First-principles data

* bcc Mo Σ3 (112)[1-10] coherent twin boundary with Mn at the boundary, substituted for Mo, areal solute concentration 8.22 atoms/nm²: LDA (remark: the solute changed the boundary's structure) m_Mn, magnetic moment of the Mn solute 2.06 Bohr magnetons
* Mn at the Σ11 (113)[1-10] symmetric tilt grain boundary in fcc Cu, substituted for Cu, areal solute concentration 3.14 atoms/nm²: LDA m_Mn, magnetic moment of the Mn solute 3.52 Bohr magnetons
* Mn at the Σ11 (113)[1-10] symmetric tilt grain boundary in fcc Rh, substituted for Rh, areal solute concentration 2.78 atoms/nm²: LDA m_Mn, magnetic moment of the Mn solute 2.77 Bohr magnetons
* Mn at the (11-21)[1-100] symmetric tilt boundary in hexagonal close-packed Ru, substituted for Ru, areal solute concentration 4.77 atoms/nm²: LDA m_Mn, magnetic moment of the Mn solute 1.82 Bohr magnetons
* manganese on the Al sublattice at the Σ3 (112)[1-10] symmetric tilt grain boundary in NiAl with the CsCl structure, number of solute atoms per unit GB area = 4.98 nm⁻²: GGA-PBEsol m_Mn, magnetic moment of the Mn solute 3.12 Bohr magnetons
* Mn substituting for Cu at the (101)[010] symmetric tilt grain boundary in θ-CuAl2, number of solute atoms per unit GB area = 1.08 nm⁻²: r²SCAN (remark: a lower structure of the clean boundary exists; the solute's site lies off the boundary plane; the functionals differ on the solute's moment) m_Mn, magnetic moment of the Mn solute 2.62 Bohr magnetons
* Mn_Si substitutional defect at the (110) twin boundary of MnP-type NiSi, number of solute atoms per unit GB area = 2.94 nm⁻²: LDA m_Mn, magnetic moment of the Mn solute 3.19 Bohr magnetons
* Mn at the Σ5 (210)[001] symmetric tilt grain boundary in fcc Ir, substituting for Ir, 1.21 solute atoms per nm²: LDA m_Mn, magnetic moment of the Mn solute 3.31 Bohr magnetons